DFT results

Compound & Space group & Method & Remark & Mixing energy relative to MgHg$_2$S$_3$ and MgHg$_2$Se$_3$ in the Cmc21 structure [meV per atom] \\
\hline
Mg$_2$Hg$_4$Se$_3$S$_3$ & P1, no. 1 & r2SCAN+D3(BJ) & doubtful: it includes the strain energy of another functional's geometry & -6.747 \\